First-principles data

crystal  space group  case  functional  remark  result
OH-terminated α-cristobalite SiO2(101) with 4.9 single Si-OH groups per nm²  -  band of the skeletal bend at C bonded to O and Ru (mixed with the skeletal bend at Ru bonded to seven C and O; skeletal bend at CH bonded to two C and Ru; the highest in wavenumber of 3 such; 2 modes per cell) at the reacting site before the step O-Ru(C5H5)(CO)2* + H2O → O-Ru(OH)(CO)2* + CpH (earlier: RuCpEt(CO)2 binds at O-H and loses Et as C2H6), cell area 1.6 nm²  rev-vdW-DF2  such values missed their lab check in r2SCAN+rVV10  ω_harm (intensity-weighted mean) 559 cm^-1
near-interface Hf_Si in the Si4O5N2/Si(001) system  -  a-Si4O5N2 side, 1.7 Å from interface 2, local coordination 1 N + 3 O  HSE06  one site in one model; shallow levels aren't counted  stable charge state throughout the Si band gap 0.00 e
bare AlN(10-10)  -  C atom (in C12H10Co2O6; bonded to O, C and 2 Co) of reacted dicobalt hexacarbonyl tert-butylacetylene (rearranged), coverage 0.59 per nm²  r2SCAN ΔSCF on r2SCAN+rVV10 geometries  not checked against measurements; other products may be lower  initial-state part of the C 1s shift (relative to C bonded to O and Co in gaseous CCTBA, a mean over 6 such atoms) -0.12 eV
atomic H adsorbed on Al-terminated Al3Ta(110) precovered with 10.0 C per nm²  -  1.4 nm² cell  rev-vdW-DF2  the surface itself rearranges; the layer rearranges into a lower form than its reference; may include a further rebuilding of the surface  shortest H-Al distance (adsorbate H, surface Al) 1.78 Å
restructured bare (0001)-oriented beta-Si3N4 surface after exchanging 1.3 × 10¹⁴ N atoms/cm² for 3 Br apiece  -  reaction N(surface) + 3 HBr(g) → 3 Br(surface) + NH3(g), 1.50 nm² surface cell  HSE06//r2SCAN+rVV10  not checked against measurements; a rebuilt layer, which a real surface needn't reach; its edge-sharing tetrahedra may be unusually reactive  avg. reaction energy, zero to current coverage -6.70 eV; mean reaction energy between 0.7 nm⁻² and this coverage -7.39 eV
YAl3N4  Cm  Cd-on-Al substitution, atomically ordered alloy, substitution at the 2a Wyckoff site, 4 neighbouring N atoms, average site–N distance 1.96 Å  HSE06  a further charge may be stable; not checked against measurements  maximum stable charge state 0.00 e; lower end of the stable charge-state range -1 e
Ru(0001) + 4.0 I/nm² (adsorbed on the bare surface)  -  reaction 1/2 I2(g) → I(surface), 0.76 nm² surface cell  RPBE//r2SCAN+rVV10  r2SCAN+rVV10 missed its lab check  avg. reaction energy, zero to current coverage -1.85 eV; mean reaction energy between 1.3 nm⁻² and this coverage -1.84 eV
MoC  P-6m2  one F atom captured by the Mo monovacancy, F environment: 5 Mo + 4 C, off-lattice host C  r2SCAN  not checked against measurements  ZPE-uncorrected E_bind(F_i–vacancy) with attraction taken as positive 3.90 eV; vacancy trapping energy of interstitial fluorine with zero-point correction (positive when trapping is favorable) 3.96 eV
cleavage reaction H2O2(a) → 2 OH(a) on the CH2CHCHCH2-covered Mo(110) facet (1.8 CH2CHCHCH2 per square nanometre)  -  surface cell area 1.12 nm²  r2SCAN+rVV10//rev-vdW-DF2  the same calculation in rev-vdW-DF2 missed its lab check on clean surfaces' barriers; the layer has a lower arrangement that the search missed; a lower path, on which other bonds change too, may exist; no saddle, as the path falls straight to the products; a reactant or product has no intact minimum  maximum energy along the proposed path relative to the separately adsorbed products 5.71 eV; apparent barrier along the proposed path, referenced to the gas-phase reactant -0.90 eV
H-terminated Ge(111) (one H per surface Ge atom)  -  band of the antisymmetric N-C stretch of CH3 bonded to N (3 modes per cell) at the reacting site after the step Ge-H* + Hf(NMe2)4 → Ge-Hf(NMe2)3* + HNMe2, cell area 1.2 nm²  r2SCAN+rVV10  the product may have lower forms  bond length averaged over the stretching bonds 1.449 Å; longitudinal Cartesian force constant between the bonded atoms 20.4 eV/Å²
2H-MoS2  P63/mmc  O-on-S substitution, 2H polytype, at the measured lattice, charge 0, C3v symmetry, local vibrational mode: the 3rd highest of 3, mostly of atoms other than the defect's O, in a phonon gap  RPBE  its lab check passed, but had no case like this  harmonic frequency 245 cm^-1
clean monoclinic HfO2(001) surface  -  Si atom (in Cl4Si2; bonded to 2 Cl and Si, and to O of the surface; one of 2 alike) of reacted Si2Cl6 (split into Cl4Si2 (on O) and 2 × Cl (on Hf)), areal coverage of 0.95 per square nanometer  PBEsol ΔSCF on r2SCAN+rVV10 geometries  its lab check passed, but had no case like this; the surface is metastable, as it has a lower form; other products may be lower  E_B(Si 2p3/2) (adsorbate-free surface E_vac = 0, calibrated to one experimental line) 107.05 eV
SiH2SiH2 adsorbate on delta-Ni2Si(100) indexed with b < a < c, Ni termination, precovered with PF3 at 2.9 nm⁻²  -  surface cell area 1.05 nm²  rev-vdW-DF2  this method missed its lab check on clean surfaces; the layer rearranges into a higher form than its reference, and a lower one may exist  formation energy relative to SiH4(g) and H2(g) -2.24 eV; E_ads − E_ads(clean surface), positive if weaker 0.27 eV
non-crystalline ZnSnO3  -  reaction Zn-O + H2O → Zn-OH + H-O of one molecule with one Zn-O bond, at one 2.06 Å bond picked as typical, with the attacked Zn bonded to 4 O, and the leaving O to 3 Zn and 1 Sn at angles of 86°, 109° and 118° to the bond, at the transition state  r2SCAN+rVV10  a learned potential made the glass; other bonds change too  Bader charge on Zn at the site of attack 1.28 e; AIM charge on the departing oxygen atom -1.29 e; Bader charge on the O atom of the molecule -1.32 e; Bader charge of the transferred hydrogen 0.66 e
amorphous Ga-Zn mixed oxide with a molar Ga-to-Zn ratio of 1:1  -  O atom (of a hydroxyl; neighbours Zn at 1.89 Å (which has 4 O), Zn at 1.98 Å (4 O); H at 0.970 Å; 0.97 Å from the defect) at interstitial H (charge -1; as a hydroxyl; nearest metals Zn at 2.4 Å, Zn at 2.4 Å, Zn at 2.6 Å, Zn at 2.7 Å and Zn at 3.2 Å)  LAK ΔSCF on r2SCAN geometries  a learned potential made the glass; metals trap two of the electrons; includes a lasting rearrangement of the glass; without the cell's charged background, about 0.2 eV higher per unit of positive charge  E_B(O 1s) − ⟨E_B(O 1s, defect-free film)⟩ 0.84 eV
ZnInGaO4  R3m  Rh on In's site, ordered model, neutral, 1e20 defects/cm³  HSE06 (partly with r2SCAN force constants) + T-matrix and Boltzmann transport  the same calculation in r2SCAN missed its lab check; the real, disordered material conducts heat much less well  average inverse phonon lifetime due to defects at 0.5 THz 0.0042 ns⁻¹; average inverse phonon lifetime due to defects at 1 THz 0.065 ns⁻¹; average inverse phonon lifetime due to defects at 1.5 THz 0.34 ns⁻¹; average inverse phonon lifetime due to defects at 2 THz 1.0 ns⁻¹; average inverse phonon lifetime due to defects at 3 THz 33 ns⁻¹; average inverse phonon lifetime due to defects at 4 THz 26 ns⁻¹